{"formula": "gas-phase protolysis Ru(C2H5)Cp(CO)2 + HCl → RuCpCl(CO)2 + C2H6", "xc": "PW6B95-D3(BJ)//ωB97X-D3(BJ)", "remark": "the same calculation in ωB97M-V missed its lab check on transition metals' reaction enthalpies", "298 K reaction enthalpy [kJ mol⁻¹]": -99.7}
{"formula": "gas-phase reaction MoOCl4 + Si(OSiH3)3 → MoOCl3 + SiCl(OSiH3)3", "case": "second reactant: a molecular model of an E′ centre, which is a threefold Si with an unpaired electron; surface modeled: silica", "xc": "r²SCAN-D4//ωB97X-D3(BJ)", "remark": "not checked against measurements", "298 K reaction enthalpy [kJ mol⁻¹]": -255.2}
{"formula": "gas-phase reaction Hf(MeCp)2Me(OMe) → Hf(MeCp)2HMe + HCHO", "xc": "ωB97M-V//PBE0-D3(BJ)", "remark": "not checked against measurements", "ΔH_298K for the reaction [kJ mol⁻¹]": 232.1, "G(products) − G(reactants) at 298 K and 1 bar [kJ mol⁻¹]": 185, "G(products) − G(reactants) at 500 K and 1 bar [kJ mol⁻¹]": 151, "G(products) − G(reactants) at 700 K and 1 bar [kJ mol⁻¹]": 117}
{"formula": "gas-phase reaction MoOF4 → MoOF3 + F", "xc": "CCSD(T)//PBE0-D3(BJ)", "ΔH_298K of reaction [kJ mol⁻¹]": 422.3}
{"formula": "homogeneous gas reaction AlF3 + SiCl3 → AlF2 + SiCl3F (abstraction route)", "xc": "PW6B95-D3(BJ)//ωB97X-D3(BJ)", "298 K reaction enthalpy [kJ mol⁻¹]": 2.4}
{"formula": "gas-phase reaction Zn(N(CH3)2)(C2H5) → Zn(C2H5) + N(CH3)2", "xc": "r²SCAN-D4//PBE0-D3(BJ)", "remark": "not checked against measurements", "ΔH_298K of reaction [kJ mol⁻¹]": 261.9}
{"formula": "gas-phase reaction SiMe3Et → SiHMe3 + C2H4", "xc": "ωB97M-V//PBE0-D3(BJ)", "remark": "not checked against measurements", "ΔH_298K for the reaction [kJ mol⁻¹]": 129.5, "G(products) − G(reactants) at 298 K and 1 bar [kJ mol⁻¹]": 86, "G(products) − G(reactants) at 500 K and 1 bar [kJ mol⁻¹]": 56, "G(products) − G(reactants) at 700 K and 1 bar [kJ mol⁻¹]": 26}
{"formula": "gas-phase reaction ZnH(SiH3) → Zn + SiH4", "xc": "CCSD(T)//PBE0-D3(BJ)", "remark": "not checked against measurements", "ΔH_298K for the reaction [kJ mol⁻¹]": -2.0}
{"formula": "gas-phase reaction MoOF4 + CH3OH → MoO(CH3O)F3 + HF", "xc": "r²SCAN-D4//ωB97X-D3(BJ)", "remark": "the same calculation in ωB97M-V missed its lab check on transition metals' reaction enthalpies", "298 K reaction enthalpy [kJ mol⁻¹]": -6.3}
{"formula": "gas-phase reaction Mo(OEt)5 → MoH(OEt)4 + MeCHO", "xc": "r²SCAN-D4//PBE0-D3(BJ)", "remark": "not checked against measurements", "ΔH_298K for the reaction [kJ mol⁻¹]": 181.0}
{"formula": "homogeneous gas reaction WCl6 + CH3 → WCl5 + CH3Cl (abstraction route)", "xc": "r²SCAN-D4//ωB97X-D3(BJ)", "remark": "the same calculation in ωB97M-V missed its lab check on transition metals' reaction enthalpies; strong spin-orbit coupling is left out", "298 K reaction enthalpy [kJ mol⁻¹]": -88.4}
{"formula": "the gas-phase reaction Ni(dmamp)2 + NH3 → Ni(NH2)(dmamp) + Hdmamp", "case": "dmamp: 1-dimethylamino-2-methyl-2-propoxo", "xc": "PBE0-D3(BJ)", "remark": "not checked against measurements; a ground state's spin is unsure", "ΔH_298K for the reaction [kJ mol⁻¹]": 100.4, "molar reaction entropy Δ_rS_m at 298 K and 1 bar [J/(mol K)]": 98}